Crystal; Space group; Case; Method; Calculated bandgap [eV]
Ba2CaZnO4; Cmmm; -; HSE06; 2.3
Ni2In3; P-3m1; +0.8% strain applied along the [11-20] axis; PBEsol; 0.0